Calculated properties

Compound  Space group  System  Functional  Result
Sr<sub>2</sub>IrPt  R3m  in the Sr<sub>2</sub>IrNi lattice  r2SCAN meta-GGA  mean distance to the nearest neighbour 2.793 Å; mean distance from the Pt site to its 3 nearest neighbours 2.415 Å
Hf<sub>3</sub>Ru  Pm-3n  in the Nb<sub>3</sub>Ru lattice  r2SCAN meta-GGA  density of states within about 0.2 eV of the Fermi level 0.949 states/eV per atom
MnAg<sub>6</sub>Pt<sub>2</sub>  Immm  alternating spin-up and spin-down (001) planes  DFT (PBEsol)  density 12.68 g/cm³; mean distance to the nearest neighbour 2.740 Å
MgNbFe<sub>2</sub>  Fm-3m  -  HSE06 hybrid DFT  volume 16.1 Å³/atom
HfSn3O8  Cmmm  -  MACE-MPA-0+D3(BJ) (machine-learned potential)  volume 12.4 Å³/atom
ordered CdGe<sub>0.5</sub>Si<sub>0.5</sub>As<sub>2</sub>  I-42m  -  DFT (PBEsol)  density of states within about 0.2 eV of the Fermi level 0.179 states/eV per atom
Sr4In2Zn6Sn3Ge5  Fmm2  +0.75% biaxial strain in the (001) plane  r2SCAN meta-GGA  lattice constant a 9.233 Å; lattice constant b 9.341 Å; lattice constant c 21.68 Å; density 6.008 g/cm³; mean distance to the nearest neighbour 2.785 Å; shortest distance from Zn to its first shell of neighbours 2.465 Å
stannite Cu<sub>2</sub>HgGeS<sub>4</sub>  I-42m  +2% equibiaxial strain in (100), other strain components zero  HSE06 hybrid DFT  mean distance to the nearest neighbour 2.327 Å; shortest distance from Hg to its first shell of neighbours 2.590 Å; longest distance from Hg to its first shell of neighbours 2.590 Å